compound	functional	minimum bond length from adsorbed-species carbon to surface tungsten [Å]	d(C–C) in the adsorbate [Å]	r_max(C–H), adsorbate-internal bonds [Å]
CH2C adsorbed on the W (110) facet	rev-vdW-DF2	2.09	1.45	1.14